Simulation summary

Pt5GeSi3 [Amm2], on the lattice of Pt5PdSi3 | PBEsol | DOS within ~0.2 eV of E$_F$ 0.373 states/eV per atom
MgRhCuGa [F-43m], cell parameters taken from MgRhPdGa | PBEsol | DOS within ~0.2 eV of E$_F$ 0.450 states/eV per atom | Fermi-surface average of v$_F$ 7.150 10⁵ m/s | intraband plasma frequency ω$_p$ (isotropic average) 6.965 eV | direction-averaged ρλ 8.120 10⁻¹⁶ Ω m²